Calculated properties

compound, case, functional, remark, result
SiBr2Cl(ads) on TaSi2(10-12) with Si termination, -, optB88-vdW//rev-vdW-DF2, "the same calculation in rev-vdW-DF2 missed its lab check; some starts fell apart, so it may be short-lived", "energy of formation from HCl(g), SiH4(g), HBr(g) and H2(g) -3.47 eV"
SiBr2N(CH3)2 adsorbed on Si-terminated Mo3Si(110), -, r²SCAN+rVV10//rev-vdW-DF2, the same calculation in rev-vdW-DF2 missed its lab check, "formation energy w.r.t. CH4(g), NH3(g), SiH4(g), HBr(g) and H2(g) -1.90 eV"
BOC(CF3)(CHC(CF3)(O)) adsorbed on the Rh(211) surface, -, optB88-vdW//rev-vdW-DF2, the same calculation in rev-vdW-DF2 missed its lab check, "formation energy w.r.t. BH3(g), H2O(g), CH4(g), HF(g) and H2(g) 5.17 eV"
intact O2 molecule in the interstitial space of amorphous In–Ga–Zn oxide (In/Ga/Zn = 1/3/6), "at a site next to a void, relaxing in charge state 0 to triplet O2 with one O–Zn bond of 2.32 Å and the other O not bonded to any metal, Fermi level at the CBM, relative to O2 gas", DD-PBE0, "a learned potential made the glass; not checked against measurements, and a related check on crystals missed; without dispersion; one site in one model", E_f (q = 0) 1.07 eV; E_f (q = -1) -0.58 eV
Al(CH3)I adsorbed on the Mo(111) surface, -, r²SCAN+rVV10//rev-vdW-DF2, "the same calculation in rev-vdW-DF2 missed its lab check; some starts fell apart, so it may be short-lived", "formation energy taking Al(s), CH4(g), HI(g) and H2(g) as the reference states -3.58 eV"
W(N(CH3)2)2 adsorbed on W(110), -, optB88-vdW//rev-vdW-DF2, the same calculation in rev-vdW-DF2 missed its lab check, "formation energy taking W(s), CH4(g), NH3(g) and H2(g) as the reference states 1.33 eV"
Mo(HN(CH3)2)(NH) adsorbed on Mo/N-terminated β-Mo2N(001), -, rev-vdW-DF2, this method missed its lab check, "formation energy taking Mo(s), CH4(g), NH3(g) and H2(g) as the reference states 1.22 eV"
atomic Ru adsorbed on Al-terminated RuAl(100) precovered with 9.3 Al per nm², 1.07 nm² of surface per periodic cell, RPBE//rev-vdW-DF2, the same calculation in rev-vdW-DF2 missed its lab check on clean surfaces, E_form relative to bulk Ru -0.46 eV; shift in adsorption energy vs. the clean surface (positive if weaker) -1.57 eV
an O vacancy near the interface of Si4O5N2 on Si(001), "4.7 Å into the amorphous Si4O5N2 from interface 1, at a site bonded to 2 Si, Fermi level at the VBM of Si, against O2 molecules", HSE06, one site in one model; not checked against measurements, E_f (q = 0) 6.29 eV
Sc(cyclo[C(CH2)CHCHCHCH]) adsorbed on Al/Sc-terminated Al3Sc(111) precovered with 12.1 N per nm², 1.16 nm² cell, rev-vdW-DF2, this method missed its lab check on clean surfaces; the surface itself rearranges; the layer rearranges into a lower form than its reference; may include a further rebuilding of the surface, "formation energy with Sc(s), CH4(g) and H2(g) as reference states 2.45 eV; shift in adsorption energy vs. the clean surface (positive if weaker) -2.17 eV"
CH3NH adsorbate on an ε-TaN(10-11) slab with N termination, -, rev-vdW-DF2, this method missed its lab check, "ΔEf (vs. CH4(g), NH3(g), H2(g)) -1.01 eV"
F occupying the oxygen site in amorphous 1:3:2 In-Ga-Zn oxide, "relative to half a molecule each of F2 and O2, electron chemical potential at the CBM, O site originally bonded to Ga at 1.87, 1.87 and 1.88 Å", DD-PBE0, a learned potential made the glass; not checked against measurements; one site in one model, E_f (q = +1) 0.96 eV; E_f (q = -1) 1.19 eV